First-principles data

Crystal  System  Method  Remark  Bond distance of the new Cl-Si bond in the product state [Å]  d(Si-Si) of the new bond, product [Å]
otherwise adsorbate-free Si0.5Ge0.5(001) 2×1 surface, epitaxially strained to Si (−2.0%)  reaction SiHCl2* → SiHCl* + Cl* (decomposition of an adsorbed fragment; the group's Cl moves to a surface Si atom that is three or more bonds from its site, and its Si atom bonds to a surface Si atom that is two bonds from its site) at the two atoms of one dimer (Si-SiHCl2 and Si-H), cell cross-section 2.36 nm² parallel to the surface  r2SCAN+rVV10  a state with two lone dangling bonds may have a lower, spin-polarized form; one random arrangement of the alloy  2.08  2.38